crystal & space group & case & method & remark & result \\
\hline
InGa$_3$PAs$_3$ & R3m, No. 160 & +3% uniaxial strain along [1-100] & r2SCANh & - & computed smallest direct gap 0.796 eV; energy relative to the unstrained cell 7.326 meV/atom; uniaxial stress, positive in tension 3.343 GPa \\
Ga$_2$CO & P$\bar{4}$m2, No. 115 & - & TASK & - & mean electron mass 0.22 electron masses \\
Zn$_3$Al$_2$Te$_6$ & R3, No. 146 & - & GGA-PBEsol & - & mean electron mass 0.18 electron masses \\
BaPbI & R-3m & +3% uniaxial strain along [11-20], other dimensions held & r2SCAN+rVV10 & - & energy relative to the unstrained cell 4.246 meV/atom; uniaxial stress, positive in tension 1.015 GPa \\
Ca$_2$CuO$_2$Cl & R$\bar{3}$m, No. 166 & - & PET-OMAD-S+D3(BJ) (machine-learned potential) & - & volume 17.1 Å³ per atom \\
ZrNbMoP$_3$ & R3, No. 146 & - & r²SCAN & - & lowest optical phonon at the zone centre (negative if imaginary) 184.8 cm⁻¹ \\
AuAg2In & Pmmm & - & GGA-PBEsol & - & bulk modulus 116 GPa \\
AuCuGa$_2$O$_4$ & P$\bar{6}$m2, No. 187 & on the lattice of AgCuGa2O4 & MACE-MPA-0 (machine-learned potential) & without LO-TO splitting & top optical phonon 642 cm⁻¹ \\